* 4H-SiC, Sc–Si defect pair (Sc_Si–Si_C), 4H polytype, charge state 0, C_3v symmetry: HSE06 at r²SCAN's lattice interatomic distance d_Si–Si from the defect Si, averaged over 3 adjacent Si atoms 2.171 Å